Simulation summary

formula & space group & system & theory & remark & result \\
\hline
beta-Si$_3$N$_4$ & #176 & Si-H pair (Si$_\text{N}$–H$_\text{i}$), charge -1, spin 1/2, on the N site with 3 Si at a mean 1.74 Å, about C1 symmetry, nucleus: Si with 3 N at 1.71 to 1.79 Å and 1 Si at 2.14 Å, 2.14 Å from the atom with the most spin & HSE & this charge is never the stable one & spin density integrated over the atom's Voronoi cell 0.031 electrons; atomic s spin population ρ$_s$ (PAW sphere) -0.002 electrons; atomic d spin population ρ$_d$ (PAW sphere) 0.006 electrons \\
monoclinic HfO2 & P21/c & Y on Hf's site next to a vacancy of O, charge 0, spin 1/2, on the O site with 3 Hf at a mean 2.08 Å, about C1 symmetry, nucleus: Y with 6 O at 2.14 to 2.29 Å, part of the defect, 4.03 Å from the atom with the most spin & r²SCAN on HSE06 geometries & - & spin density integrated over the atom's Voronoi cell 0.159 electrons \\